Relaxed structures from a DFT study of the reaction O-Si(SiCl3)Cl2* + H2O → O-Si(SiCl3)Cl(OH)* + HCl (co-reactant's ligand exchange; following O-H* + Si2Cl6 → O-Si(SiCl3)Cl2* + HCl; the grafted Si is bonded to one O and two OH of the surface; SiCl3 = trichlorosilyl) on hydroxylated α-Al2O3(0001), with 15.3 bridging OH per nm²

They can include metastable forms, forms that only their symmetry keeps from distorting, and reference structures, such as a clean host or a free molecule. Many lattices were held, and may come from another functional. Learned potentials proposed many of the starting structures, and made any amorphous part.

A slab (49 Al, 4 Cl, 21 H, 85 O and 2 Si atoms), relaxed in r2SCAN+rVV10 with the first 35 atoms held:
161
Lattice="12.5758 0 0 -6.2879 10.891 0 0 0 25" pbc="T T F"
Al 0.001 0 6
Al 8.085 1.556 6
Al 3.594 3.112 6
Al -0.897 4.668 6
Al 7.187 6.224 6
Al 2.696 7.78 6
Al -1.796 9.335 6
O 11.002 0.59 6.137
O 1.299 1.069 6.137
O 3.871 1.453 6.137
O 6.511 2.146 6.137
O 9.383 2.625 6.137
O -0.621 3.009 6.137
O 2.019 3.702 6.137
O 4.892 4.181 6.137
O 7.464 4.565 6.137
O -2.472 5.258 6.137
O 0.401 5.737 6.137
O 2.972 6.121 6.137
O 5.612 6.814 6.137
O -4.091 7.293 6.137
O -1.519 7.677 6.137
O 1.121 8.369 6.137
O 3.994 8.848 6.137
O 6.565 9.233 6.137
O -3.37 9.925 6.137
O -0.498 10.404 6.137
O 2.074 10.788 6.137
Al 5.39 1.038 7.002
Al 0.899 2.594 7.002
Al 8.984 4.149 7.002
Al 4.492 5.705 7.002
Al 0.001 7.261 7.002
Al -4.49 8.817 7.002
Al 3.594 10.373 7.002
Al 2.694 0.515 7.28
Al 10.777 2.071 7.28
Al 6.293 3.629 7.278
Al 1.797 5.191 7.272
Al -2.696 6.745 7.277
Al 5.392 8.299 7.28
Al 0.899 9.856 7.28
O 4.273 0.073 8.284
O 6.785 0.561 8.279
O 9.598 0.93 8.279
O -0.216 1.622 8.285
O 2.294 2.115 8.28
O 5.107 2.489 8.282
O 7.872 3.175 8.282
O 10.385 3.662 8.278
O 0.613 4.042 8.278
O 3.38 4.731 8.274
O 5.893 5.221 8.276
O 8.704 5.595 8.276
O -1.115 6.293 8.268
O 1.399 6.786 8.275
O 4.214 7.154 8.269
O 6.976 7.844 8.277
O -3.094 8.342 8.273
O -0.285 8.716 8.278
O 2.475 9.404 8.279
O 4.99 9.893 8.275
O -4.777 10.269 8.278
Al 3.598 3.11 9.133
Al -0.908 4.67 9.133
Al 8.088 1.551 9.161
Al 7.2 6.221 9.154
Al 2.704 7.792 9.159
Al -1.802 9.339 9.159
Al 6.284 10.882 9.156
Al 5.389 1.035 9.618
Al 0.889 2.575 9.597
Al 8.983 4.14 9.617
Al 4.52 5.712 9.587
Al -0.015 7.287 9.593
Al -4.494 8.813 9.611
Al 3.586 10.368 9.621
O 2.2 3.608 10.449
O -2.273 5.141 10.447
O 0.203 5.631 10.425
O 2.986 6.347 10.41
O 5.816 6.694 10.444
O -1.531 7.903 10.446
O 8.354 0.119 10.466
O 11.186 0.474 10.47
O 1.104 0.961 10.473
O 3.85 1.689 10.472
O 6.688 2.037 10.473
O 9.204 2.513 10.472
O -0.59 3.229 10.498
O 4.694 4.084 10.475
O 7.466 4.783 10.463
O 8.309 7.181 10.461
O 1.304 8.231 10.48
O 3.796 8.733 10.457
O 6.557 9.447 10.458
O -3.192 9.816 10.465
O -0.69 10.297 10.466
Al 1.802 5.247 11.185
Al 2.678 0.512 11.394
Al 10.786 2.061 11.425
Al 6.298 3.63 11.406
Al -2.684 6.743 11.389
Al 5.379 8.269 11.387
Al 0.902 9.847 11.407
Al 8.063 1.57 11.737
Al 3.587 3.133 11.692
Al -0.904 4.686 11.697
Al 7.184 6.239 11.725
Al -1.821 9.367 11.734
Al 6.242 10.854 11.726
Al 2.646 7.759 11.775
O 4.229 7.279 12.49
O -0.273 8.873 12.532
O 4.035 0.015 12.611
O 6.925 0.443 12.599
O 9.601 1.108 12.575
O 2.342 2.107 12.577
O 5.084 2.675 12.582
O 7.655 3.096 12.626
O -1.986 3.557 12.58
O 0.745 4.318 12.639
O 3.17 4.702 12.619
O 6.032 5.118 12.588
H 3.916 5.348 12.615
O 8.733 5.758 12.557
O -1.267 6.213 12.575
O 1.609 6.514 12.637
H -0.551 6.873 12.572
O 6.768 7.754 12.611
O -2.928 8.217 12.608
H 7.523 8.365 12.649
O 2.255 9.291 12.632
O 5.108 9.732 12.588
O -4.771 10.456 12.563
H 4.792 0.624 12.668
O -0.468 1.446 12.674
H 1.097 3.399 12.67
H 8.394 3.729 12.653
H 3.031 9.876 12.682
H 0.362 1.901 12.838
H 4.332 7.31 13.449
H 7.232 0.163 13.465
H 9.787 1.299 13.495
H 2.559 2.03 13.516
H 5.233 2.907 13.501
H -1.798 3.451 13.518
H 6.327 4.896 13.476
H 8.929 5.938 13.479
H -2.576 7.972 13.472
H -0.095 8.904 13.476
H 5.403 9.45 13.458
H -4.564 10.593 13.488
Si 1.772 5.332 13.873
O 1.975 3.854 14.726
Cl 3.231 6.417 15.143
Si 0.013 5.914 15.428
Cl -1.745 4.756 15.47
Cl -0.723 7.883 15.523
H 2.261 4.011 15.632
Cl 0.717 5.592 17.351

A slab (49 Al, 4 Cl, 21 H, 85 O and 2 Si atoms), relaxed in r2SCAN+rVV10 with the first 35 atoms held:
161
Lattice="12.5758 0 0 -6.2879 10.891 0 0 0 25" pbc="T T F"
Al 0.001 0 6
Al 8.085 1.556 6
Al 3.594 3.112 6
Al -0.897 4.668 6
Al 7.187 6.224 6
Al 2.696 7.78 6
Al -1.796 9.335 6
O 11.002 0.59 6.137
O 1.299 1.069 6.137
O 3.871 1.453 6.137
O 6.511 2.146 6.137
O 9.383 2.625 6.137
O -0.621 3.009 6.137
O 2.019 3.702 6.137
O 4.892 4.181 6.137
O 7.464 4.565 6.137
O -2.472 5.258 6.137
O 0.401 5.737 6.137
O 2.972 6.121 6.137
O 5.612 6.814 6.137
O -4.091 7.293 6.137
O -1.519 7.677 6.137
O 1.121 8.369 6.137
O 3.994 8.848 6.137
O 6.565 9.233 6.137
O -3.37 9.925 6.137
O -0.498 10.404 6.137
O 2.074 10.788 6.137
Al 5.39 1.038 7.002
Al 0.899 2.594 7.002
Al 8.984 4.149 7.002
Al 4.492 5.705 7.002
Al 0.001 7.261 7.002
Al -4.49 8.817 7.002
Al 3.594 10.373 7.002
Al 2.695 0.515 7.279
Al 10.778 2.071 7.28
Al 6.292 3.63 7.277
Al 1.798 5.19 7.272
Al -2.696 6.745 7.278
Al 5.392 8.299 7.281
Al 0.899 9.855 7.28
O 4.276 0.069 8.279
O 6.789 0.56 8.279
O 9.6 0.931 8.281
O -0.219 1.622 8.286
O 2.293 2.113 8.276
O 5.111 2.49 8.276
O 7.871 3.177 8.281
O 10.382 3.663 8.277
O 0.611 4.041 8.278
O 3.381 4.73 8.272
O 5.893 5.225 8.28
O 8.701 5.597 8.277
O -1.115 6.291 8.268
O 1.4 6.784 8.276
O 4.214 7.156 8.271
O 6.973 7.846 8.279
O -3.095 8.34 8.273
O -0.284 8.713 8.276
O 2.477 9.405 8.282
O 4.989 9.895 8.282
O -4.777 10.268 8.277
Al 3.6 3.105 9.13
Al -0.911 4.668 9.133
Al 8.089 1.554 9.155
Al 7.197 6.227 9.158
Al 2.705 7.791 9.158
Al -1.803 9.337 9.156
Al 6.287 10.882 9.158
Al 5.392 1.03 9.613
Al 0.888 2.573 9.602
Al 8.978 4.147 9.614
Al 4.52 5.712 9.591
Al -0.014 7.283 9.592
Al -4.495 8.817 9.615
Al 3.592 10.37 9.625
O 3.863 1.68 10.449
O 2.206 3.602 10.438
O -2.278 5.143 10.448
O 0.2 5.623 10.422
O 2.987 6.341 10.412
O -1.53 7.896 10.445
O 8.361 0.121 10.474
O 11.181 0.485 10.49
O 1.102 0.956 10.465
O 6.691 2.038 10.466
O 9.2 2.519 10.472
O -0.6 3.23 10.497
O 4.692 4.085 10.48
O 7.461 4.788 10.467
O 5.808 6.703 10.457
O 8.304 7.183 10.463
O 1.307 8.232 10.473
O 3.798 8.736 10.469
O 6.557 9.455 10.465
O -3.188 9.814 10.463
O -0.683 10.291 10.459
Al 1.798 5.225 11.173
Al 2.692 0.514 11.404
Al 10.771 2.075 11.422
Al 6.294 3.634 11.405
Al -2.689 6.736 11.388
Al 5.376 8.291 11.409
Al 0.902 9.843 11.403
Al 12.566 0.002 11.726
Al 8.05 1.57 11.722
Al 3.591 3.104 11.689
Al -0.895 4.686 11.701
Al 7.17 6.249 11.727
Al -1.818 9.352 11.726
Al 2.643 7.754 11.767
O 2.41 2.042 12.523
O 4.215 7.315 12.524
O -0.267 8.857 12.527
O 6.922 0.44 12.597
O 9.578 1.147 12.631
O -0.386 1.552 12.614
O 5.105 2.675 12.566
O 7.658 3.102 12.622
O -2.005 3.578 12.588
H 8.393 3.742 12.635
O 3.161 4.666 12.643
O 6.019 5.125 12.597
O 8.715 5.76 12.566
O -1.279 6.2 12.581
O 1.596 6.498 12.591
H -0.568 6.866 12.593
O 6.767 7.767 12.62
O -2.927 8.205 12.604
O 2.246 9.286 12.635
O 5.137 9.781 12.619
O -4.759 10.436 12.571
O -2.231 10.877 12.612
H 4.81 0.597 12.673
H 0.908 3.318 12.721
O 0.742 4.289 12.656
H 3.94 5.272 12.669
H 7.521 8.382 12.652
H 3.026 9.863 12.71
H 7.244 0.158 13.457
H -0.696 1.42 13.512
H 9.571 1.554 13.501
H 2.521 1.966 13.479
H 5.234 2.848 13.5
H -1.83 3.56 13.537
H 6.343 4.873 13.467
H 8.889 6.004 13.478
H 4.257 7.26 13.486
H -2.562 7.964 13.464
H -0.1 8.924 13.471
H 5.469 9.429 13.45
H -4.535 10.635 13.482
Si 1.844 5.379 13.843
O 3.014 6.241 14.71
Cl 2.118 3.497 15.141
Si 0.091 5.851 15.431
Cl -0.941 7.692 15.422
Cl -1.466 4.448 15.622
H 3.137 5.908 15.604
Cl 0.923 5.91 17.326

A slab (49 Al, 5 Cl, 22 H, 85 O and 2 Si atoms), relaxed in r2SCAN+rVV10 with the first 35 atoms held:
163
Lattice="12.5758 0 0 -6.2879 10.891 0 0 0 25" pbc="T T F"
Al 0.001 0 6
Al 8.085 1.556 6
Al 3.594 3.112 6
Al -0.897 4.668 6
Al 7.187 6.224 6
Al 2.696 7.78 6
Al -1.796 9.335 6
O 11.002 0.59 6.137
O 1.299 1.069 6.137
O 3.871 1.453 6.137
O 6.511 2.146 6.137
O 9.383 2.625 6.137
O -0.621 3.009 6.137
O 2.019 3.702 6.137
O 4.892 4.181 6.137
O 7.464 4.565 6.137
O -2.472 5.258 6.137
O 0.401 5.737 6.137
O 2.972 6.121 6.137
O 5.612 6.814 6.137
O -4.091 7.293 6.137
O -1.519 7.677 6.137
O 1.121 8.369 6.137
O 3.994 8.848 6.137
O 6.565 9.233 6.137
O -3.37 9.925 6.137
O -0.498 10.404 6.137
O 2.074 10.788 6.137
Al 5.39 1.038 7.002
Al 0.899 2.594 7.002
Al 8.984 4.149 7.002
Al 4.492 5.705 7.002
Al 0.001 7.261 7.002
Al -4.49 8.817 7.002
Al 3.594 10.373 7.002
Al 2.695 0.515 7.28
Al 10.777 2.072 7.279
Al 6.292 3.63 7.278
Al 1.798 5.19 7.272
Al -2.697 6.745 7.278
Al 5.392 8.298 7.281
Al 0.899 9.856 7.279
O 4.276 0.069 8.278
O 6.789 0.56 8.278
O 9.599 0.93 8.28
O -0.218 1.623 8.285
O 2.292 2.115 8.278
O 5.11 2.49 8.276
O 7.871 3.177 8.281
O 10.382 3.662 8.275
O 0.612 4.042 8.281
O 3.379 4.73 8.274
O 5.892 5.223 8.278
O 8.701 5.596 8.276
O -1.114 6.291 8.268
O 1.4 6.783 8.279
O 4.211 7.155 8.271
O 6.974 7.846 8.277
O -3.094 8.341 8.272
O -0.283 8.712 8.278
O 2.475 9.404 8.28
O 4.989 9.896 8.28
O -4.775 10.269 8.276
Al 3.603 3.106 9.134
Al -0.915 4.666 9.129
Al 8.088 1.553 9.156
Al 7.196 6.226 9.161
Al 2.705 7.793 9.158
Al -1.803 9.338 9.157
Al 6.288 10.883 9.155
Al 5.394 1.031 9.613
Al 0.888 2.574 9.601
Al 8.971 4.146 9.617
Al 4.522 5.708 9.592
Al -0.016 7.285 9.591
Al -4.493 8.814 9.613
Al 3.592 10.372 9.622
O 3.863 1.679 10.447
O -2.281 5.146 10.443
O 0.199 5.625 10.428
O 2.988 6.338 10.424
O 5.811 6.705 10.445
O -1.531 7.897 10.445
O 8.362 0.118 10.472
O 11.182 0.484 10.487
O 1.101 0.956 10.463
O 6.691 2.036 10.466
O 9.202 2.515 10.466
O -0.601 3.233 10.495
O 2.205 3.603 10.451
O 4.683 4.084 10.48
O 7.457 4.786 10.467
O 8.302 7.183 10.463
O 1.309 8.223 10.48
O 3.796 8.737 10.46
O 6.559 9.457 10.458
O -3.186 9.814 10.461
O -0.68 10.29 10.459
Al 1.794 5.223 11.164
Al 2.692 0.514 11.398
Al 10.769 2.073 11.419
Al 6.289 3.63 11.425
Al -2.696 6.742 11.391
Al 5.383 8.292 11.384
Al 0.906 9.841 11.404
Al 12.565 0.002 11.723
Al 8.05 1.57 11.722
Al 3.605 3.096 11.698
Al -0.912 4.69 11.691
Al 7.163 6.237 11.737
Al -1.813 9.358 11.728
Al 2.647 7.746 11.772
O 2.407 2.039 12.519
O 4.232 7.308 12.497
O -0.263 8.854 12.525
O 6.929 0.432 12.593
O 9.582 1.141 12.626
O -0.383 1.555 12.608
O 5.105 2.676 12.582
O 7.664 3.095 12.62
O -2.009 3.575 12.575
H 8.386 3.745 12.639
O 6.01 5.123 12.58
O 8.719 5.763 12.562
O -1.278 6.203 12.582
O 1.608 6.478 12.626
H -0.574 6.876 12.589
O 6.763 7.768 12.613
O -2.925 8.212 12.605
H 7.522 8.376 12.646
O 2.252 9.275 12.639
O 5.138 9.777 12.613
O -4.76 10.435 12.565
O -2.231 10.883 12.61
H 4.796 0.621 12.684
H 0.888 3.296 12.711
O 0.731 4.272 12.66
O 3.159 4.653 12.702
H 3.927 5.277 12.698
H 3.033 9.852 12.715
H 5.487 9.424 13.437
H 7.243 0.158 13.459
H -0.683 1.435 13.512
H 9.575 1.54 13.499
H 2.537 1.935 13.469
H 5.228 2.955 13.506
H -1.866 3.573 13.529
H 6.183 4.874 13.499
H 8.882 5.972 13.485
H 4.349 7.331 13.453
H -2.57 7.968 13.468
H -0.09 8.915 13.468
H -4.531 10.619 13.477
Si 1.778 5.296 13.837
Cl 2.019 3.437 15.13
O 5.467 3.949 15.069
Cl 3.255 6.349 15.132
H 4.656 4.425 15.321
Cl -0.801 7.741 15.434
Cl -1.574 4.531 15.53
Si 0.08 5.83 15.469
H 5.769 3.502 15.866
Cl 0.755 5.742 17.405

A slab (49 Al, 5 Cl, 22 H, 85 O and 2 Si atoms), relaxed in r2SCAN+rVV10 with the first 35 atoms held:
163
Lattice="12.5758 0 0 -6.2879 10.891 0 0 0 25" pbc="T T F"
Al 0.001 0 6
Al 8.085 1.556 6
Al 3.594 3.112 6
Al -0.897 4.668 6
Al 7.187 6.224 6
Al 2.696 7.78 6
Al -1.796 9.335 6
O 11.002 0.59 6.137
O 1.299 1.069 6.137
O 3.871 1.453 6.137
O 6.511 2.146 6.137
O 9.383 2.625 6.137
O -0.621 3.009 6.137
O 2.019 3.702 6.137
O 4.892 4.181 6.137
O 7.464 4.565 6.137
O -2.472 5.258 6.137
O 0.401 5.737 6.137
O 2.972 6.121 6.137
O 5.612 6.814 6.137
O -4.091 7.293 6.137
O -1.519 7.677 6.137
O 1.121 8.369 6.137
O 3.994 8.848 6.137
O 6.565 9.233 6.137
O -3.37 9.925 6.137
O -0.498 10.404 6.137
O 2.074 10.788 6.137
Al 5.39 1.038 7.002
Al 0.899 2.594 7.002
Al 8.984 4.149 7.002
Al 4.492 5.705 7.002
Al 0.001 7.261 7.002
Al -4.49 8.817 7.002
Al 3.594 10.373 7.002
Al 2.694 0.516 7.28
Al 10.777 2.071 7.279
Al 6.293 3.629 7.279
Al 1.798 5.189 7.272
Al -2.697 6.745 7.278
Al 5.393 8.299 7.28
Al 0.899 9.857 7.28
O 4.274 0.071 8.281
O 6.786 0.561 8.279
O 9.596 0.931 8.278
O -0.218 1.624 8.28
O 2.295 2.118 8.276
O 5.11 2.492 8.28
O 7.87 3.177 8.283
O 10.38 3.663 8.276
O 0.615 4.043 8.281
O 3.38 4.729 8.28
O 5.892 5.222 8.28
O 8.702 5.596 8.276
O -1.113 6.29 8.27
O 1.4 6.783 8.279
O 4.213 7.154 8.271
O 6.974 7.844 8.276
O -3.093 8.34 8.273
O -0.285 8.713 8.278
O 2.474 9.404 8.279
O 4.989 9.894 8.275
O -4.776 10.266 8.272
Al 3.601 3.102 9.138
Al -0.913 4.663 9.132
Al 8.087 1.552 9.16
Al 7.199 6.226 9.157
Al 2.706 7.795 9.155
Al -1.805 9.339 9.158
Al 6.288 10.883 9.151
Al 5.391 1.032 9.616
Al 0.884 2.57 9.6
Al 8.977 4.144 9.617
Al 4.526 5.711 9.59
Al -0.018 7.285 9.59
Al -4.495 8.817 9.614
Al 3.592 10.374 9.622
O 1.114 0.952 10.442
O -2.281 5.147 10.448
O 0.199 5.624 10.43
O 2.992 6.342 10.418
O -1.531 7.898 10.447
O 8.356 0.117 10.469
O 11.186 0.486 10.465
O 3.861 1.685 10.46
O 6.69 2.038 10.471
O 9.198 2.514 10.472
O -0.604 3.243 10.485
O 2.202 3.597 10.463
O 4.687 4.088 10.493
O 7.462 4.789 10.466
O 5.812 6.704 10.451
O 8.305 7.183 10.461
O 1.306 8.224 10.477
O 3.794 8.736 10.46
O 6.557 9.454 10.455
O -3.192 9.814 10.467
O -0.684 10.292 10.461
Al 1.798 5.23 11.146
Al 2.677 0.511 11.409
Al 10.771 2.065 11.429
Al 6.301 3.638 11.408
Al -2.692 6.741 11.392
Al 5.381 8.295 11.395
Al 0.902 9.843 11.401
Al 12.557 0.004 11.714
Al 8.053 1.57 11.734
Al 3.6 3.103 11.708
Al -0.915 4.683 11.697
Al 7.174 6.255 11.729
Al -1.82 9.359 11.73
Al 2.645 7.752 11.765
O -0.395 1.559 12.541
O 4.223 7.295 12.502
O -0.268 8.855 12.527
O 6.923 0.435 12.6
O 9.583 1.116 12.594
O 2.411 2.056 12.564
O 5.114 2.676 12.575
O 7.656 3.102 12.626
O -2.017 3.573 12.579
H 8.401 3.729 12.647
O 6.024 5.128 12.595
O 8.72 5.766 12.564
O -1.266 6.207 12.582
O 1.591 6.48 12.605
H -0.565 6.884 12.566
O 6.76 7.77 12.614
O -2.93 8.212 12.599
O 2.249 9.277 12.636
O 5.123 9.774 12.593
O -4.778 10.463 12.586
O -2.231 10.889 12.609
H 4.816 0.602 12.658
H 0.929 3.272 12.677
O 0.737 4.247 12.685
O 3.155 4.671 12.684
H 3.91 5.31 12.685
H 7.499 8.401 12.673
H 3.03 9.856 12.695
H 7.245 0.155 13.462
H 9.709 1.342 13.518
H -0.323 1.555 13.514
H 2.573 1.788 13.476
H 5.282 2.841 13.504
H -1.86 3.502 13.526
H 6.337 4.893 13.474
H 8.905 5.969 13.484
H 4.349 7.362 13.454
H -2.613 7.993 13.481
H -0.087 8.921 13.468
H 5.446 9.505 13.459
H -4.709 10.76 13.505
Si 1.764 5.302 13.809
O 2.107 3.777 14.851
H 1.485 2.906 14.986
Cl 3.2 6.334 15.133
Cl 0.734 1.373 15.322
Si 0.041 5.848 15.421
Cl -1.769 4.798 15.458
Cl -0.528 7.846 15.55
H 2.366 4.06 15.744
Cl 0.765 5.405 17.312

A slab (49 Al, 5 Cl, 22 H, 85 O and 2 Si atoms), relaxed in r2SCAN+rVV10 with the first 35 atoms held:
163
Lattice="12.5758 0 0 -6.2879 10.891 0 0 0 25" pbc="T T F"
Al 0.001 0 6
Al 8.085 1.556 6
Al 3.594 3.112 6
Al -0.897 4.668 6
Al 7.187 6.224 6
Al 2.696 7.78 6
Al -1.796 9.335 6
O 11.002 0.59 6.137
O 1.299 1.069 6.137
O 3.871 1.453 6.137
O 6.511 2.146 6.137
O 9.383 2.625 6.137
O -0.621 3.009 6.137
O 2.019 3.702 6.137
O 4.892 4.181 6.137
O 7.464 4.565 6.137
O -2.472 5.258 6.137
O 0.401 5.737 6.137
O 2.972 6.121 6.137
O 5.612 6.814 6.137
O -4.091 7.293 6.137
O -1.519 7.677 6.137
O 1.121 8.369 6.137
O 3.994 8.848 6.137
O 6.565 9.233 6.137
O -3.37 9.925 6.137
O -0.498 10.404 6.137
O 2.074 10.788 6.137
Al 5.39 1.038 7.002
Al 0.899 2.594 7.002
Al 8.984 4.149 7.002
Al 4.492 5.705 7.002
Al 0.001 7.261 7.002
Al -4.49 8.817 7.002
Al 3.594 10.373 7.002
Al 2.695 0.516 7.28
Al 10.777 2.071 7.279
Al 6.292 3.63 7.278
Al 1.798 5.19 7.272
Al -2.696 6.745 7.277
Al 5.391 8.299 7.281
Al 0.9 9.856 7.28
O 4.275 0.07 8.281
O 6.787 0.56 8.278
O 9.599 0.93 8.28
O -0.217 1.622 8.285
O 2.293 2.113 8.276
O 5.11 2.49 8.278
O 7.87 3.177 8.282
O 10.381 3.663 8.275
O 0.613 4.042 8.277
O 3.381 4.73 8.274
O 5.893 5.224 8.278
O 8.701 5.597 8.275
O -1.115 6.291 8.267
O 1.4 6.784 8.278
O 4.212 7.155 8.272
O 6.974 7.847 8.277
O -3.094 8.342 8.273
O -0.284 8.713 8.278
O 2.475 9.403 8.281
O 4.989 9.894 8.279
O -4.776 10.269 8.277
Al 3.599 3.105 9.133
Al -0.911 4.666 9.128
Al 8.088 1.552 9.158
Al 7.197 6.228 9.155
Al 2.706 7.792 9.163
Al -1.803 9.339 9.157
Al 6.286 10.883 9.156
Al 5.392 1.031 9.615
Al 0.887 2.572 9.601
Al 8.977 4.145 9.614
Al 4.521 5.71 9.59
Al -0.015 7.283 9.59
Al -4.493 8.821 9.614
Al 3.591 10.37 9.624
O 2.207 3.599 10.439
O -2.281 5.149 10.443
O 0.2 5.625 10.423
O 2.986 6.339 10.42
O 5.811 6.704 10.449
O -1.531 7.898 10.445
O 8.358 0.117 10.47
O 11.186 0.483 10.478
O 1.107 0.957 10.467
O 3.862 1.681 10.459
O 6.693 2.036 10.468
O 9.199 2.514 10.467
O -0.606 3.234 10.487
O 4.695 4.084 10.479
O 7.463 4.789 10.465
O 8.304 7.187 10.462
O 1.305 8.221 10.484
O 3.795 8.737 10.464
O 6.559 9.457 10.463
O -3.187 9.817 10.467
O -0.681 10.291 10.462
Al 1.797 5.218 11.168
Al 2.692 0.518 11.416
Al 10.771 2.07 11.416
Al 6.3 3.634 11.404
Al -2.693 6.743 11.387
Al 5.376 8.294 11.392
Al 0.907 9.839 11.404
Al 12.564 0.007 11.724
Al 8.055 1.567 11.731
Al 3.6 3.108 11.696
Al -0.911 4.692 11.69
Al 7.17 6.251 11.725
Al -1.814 9.356 11.727
Al 2.635 7.733 11.784
O 2.416 2.056 12.544
O 4.226 7.304 12.505
O -0.265 8.853 12.528
O 6.928 0.433 12.6
O 9.59 1.126 12.599
O -0.381 1.563 12.596
O 5.115 2.671 12.568
O 7.659 3.101 12.622
O -2.018 3.578 12.565
H 8.398 3.733 12.637
O 0.715 4.266 12.631
O 3.167 4.665 12.639
O 6.022 5.126 12.59
H 3.914 5.309 12.646
O 8.717 5.767 12.563
O -1.276 6.211 12.579
O 1.601 6.459 12.632
H -0.56 6.873 12.573
O 6.762 7.769 12.615
O -2.927 8.213 12.607
H 7.514 8.385 12.65
O 2.249 9.273 12.639
O 5.135 9.781 12.613
O -4.762 10.442 12.575
O -2.229 10.877 12.619
H 4.81 0.601 12.678
H 0.849 3.289 12.693
H 3.033 9.846 12.701
H 5.473 9.441 13.447
H 7.243 0.149 13.463
H 9.667 1.369 13.525
H -0.665 1.457 13.51
H 2.483 2.023 13.504
H 5.267 2.861 13.495
H -1.923 3.551 13.521
H 6.321 4.896 13.474
H 8.889 5.993 13.48
H 4.332 7.315 13.464
H -2.566 7.97 13.467
H -0.088 8.916 13.471
H -4.544 10.63 13.489
Si 1.769 5.241 13.837
O 1.925 3.778 14.722
Cl 3.216 6.325 15.146
Si 0.044 5.9 15.42
Cl -1.819 4.827 15.477
H 2.294 3.939 15.596
Cl -0.637 7.879 15.55
Cl 11.165 1.368 15.741
H -1.331 2.661 15.869
Cl 0.69 5.488 17.348

A slab (49 Al, 4 Cl, 21 H, 85 O and 2 Si atoms), relaxed in r2SCAN+rVV10 with the first 35 atoms held:
161
Lattice="12.5758 0 0 -6.2879 10.891 0 0 0 25" pbc="T T F"
Al 0.001 0 6
Al 8.085 1.556 6
Al 3.594 3.112 6
Al -0.897 4.668 6
Al 7.187 6.224 6
Al 2.696 7.78 6
Al -1.796 9.335 6
O 11.002 0.59 6.137
O 1.299 1.069 6.137
O 3.871 1.453 6.137
O 6.511 2.146 6.137
O 9.383 2.625 6.137
O -0.621 3.009 6.137
O 2.019 3.702 6.137
O 4.892 4.181 6.137
O 7.464 4.565 6.137
O -2.472 5.258 6.137
O 0.401 5.737 6.137
O 2.972 6.121 6.137
O 5.612 6.814 6.137
O -4.091 7.293 6.137
O -1.519 7.677 6.137
O 1.121 8.369 6.137
O 3.994 8.848 6.137
O 6.565 9.233 6.137
O -3.37 9.925 6.137
O -0.498 10.404 6.137
O 2.074 10.788 6.137
Al 5.39 1.038 7.002
Al 0.899 2.594 7.002
Al 8.984 4.149 7.002
Al 4.492 5.705 7.002
Al 0.001 7.261 7.002
Al -4.49 8.817 7.002
Al 3.594 10.373 7.002
Al 2.695 0.516 7.28
Al 10.777 2.071 7.279
Al 6.292 3.63 7.278
Al 1.798 5.19 7.273
Al -2.696 6.745 7.277
Al 5.391 8.298 7.281
Al 0.899 9.855 7.28
O 4.276 0.07 8.281
O 6.788 0.56 8.279
O 9.598 0.93 8.28
O -0.218 1.621 8.286
O 2.293 2.112 8.276
O 5.109 2.489 8.278
O 7.87 3.177 8.28
O 10.381 3.663 8.274
O 0.612 4.041 8.276
O 3.381 4.73 8.273
O 5.893 5.224 8.277
O 8.701 5.597 8.275
O -1.115 6.292 8.267
O 1.4 6.785 8.278
O 4.212 7.155 8.272
O 6.974 7.847 8.277
O -3.094 8.342 8.273
O -0.283 8.713 8.279
O 2.475 9.404 8.282
O 4.989 9.896 8.28
O -4.776 10.269 8.278
Al 3.599 3.105 9.133
Al -0.911 4.667 9.128
Al 8.088 1.552 9.155
Al 7.197 6.227 9.154
Al 2.705 7.792 9.165
Al -1.802 9.338 9.158
Al 6.287 10.883 9.157
Al 5.391 1.03 9.615
Al 0.888 2.573 9.6
Al 8.977 4.147 9.612
Al 4.519 5.71 9.59
Al -0.015 7.282 9.592
Al -4.493 8.82 9.614
Al 3.59 10.369 9.624
O 2.207 3.599 10.436
O -2.28 5.149 10.439
O 0.202 5.624 10.422
O 2.985 6.339 10.419
O 5.81 6.704 10.448
O -1.531 7.898 10.445
O 8.36 0.117 10.474
O 11.181 0.484 10.487
O 1.103 0.958 10.471
O 3.861 1.681 10.459
O 6.692 2.036 10.467
O 9.198 2.515 10.465
O -0.605 3.231 10.487
O 4.696 4.083 10.477
O 7.463 4.789 10.464
O 8.304 7.186 10.461
O 1.305 8.222 10.486
O 3.795 8.736 10.464
O 6.558 9.457 10.462
O -3.188 9.817 10.467
O -0.681 10.291 10.464
Al 1.799 5.216 11.176
Al 2.692 0.519 11.417
Al 10.768 2.075 11.414
Al 6.299 3.635 11.404
Al -2.691 6.741 11.388
Al 5.374 8.292 11.39
Al 0.906 9.838 11.407
Al 12.563 0.003 11.725
Al 8.051 1.566 11.722
Al 3.599 3.109 11.695
Al -0.908 4.691 11.688
Al 7.171 6.25 11.725
Al -1.815 9.355 11.729
Al 2.633 7.731 11.787
O 2.413 2.059 12.542
O 4.227 7.305 12.503
O -0.267 8.855 12.533
O 6.929 0.434 12.601
O 9.582 1.142 12.625
O -0.385 1.557 12.611
O 5.114 2.671 12.567
O 7.662 3.1 12.62
O -2.015 3.577 12.563
H 8.396 3.74 12.629
O 0.717 4.267 12.63
O 3.166 4.668 12.629
O 6.022 5.125 12.588
H 3.914 5.311 12.638
O 8.717 5.763 12.561
O -1.279 6.205 12.579
O 1.601 6.461 12.636
H -0.564 6.866 12.588
O 6.763 7.769 12.613
O -2.928 8.21 12.607
H 7.519 8.381 12.648
O 2.249 9.273 12.642
O 5.136 9.778 12.615
O -4.761 10.441 12.574
O -2.231 10.878 12.618
H 4.807 0.603 12.679
H 0.857 3.291 12.693
H 3.035 9.841 12.715
H 5.478 9.424 13.442
H 7.253 0.15 13.46
H -0.708 1.432 13.506
H 9.578 1.534 13.502
H 2.473 2.044 13.504
H 5.26 2.867 13.494
H -1.898 3.591 13.521
H 6.317 4.899 13.475
H 8.898 5.98 13.478
H 4.331 7.302 13.462
H -2.57 7.968 13.469
H -0.097 8.912 13.477
H -4.535 10.627 13.486
Si 1.766 5.247 13.849
O 1.949 3.771 14.713
Cl 3.233 6.323 15.138
Si 0.018 5.835 15.421
Cl -1.711 4.607 15.484
Cl -0.796 7.774 15.517
H 2.297 3.927 15.597
Cl 0.719 5.541 17.35
